DFT results

Within PBE+U, Rb2NiF5 (Cmcm) is found to have an E$_{form}$ of -2.52 eV atom⁻¹.
Within LDA, CsTe2Se6 (R-3m) is found to have an E$_{form}$ of -0.02 eV atom⁻¹.
Within GGA-PBE, RuOs (Cmmm) is found to have an E$_{form}$ of 0.61 eV atom⁻¹.
Within GGA-PBEsol, Ag$_3$In$_4$Bi (Pm) is found to have an E$_{form}$ of 0.01 eV atom⁻¹.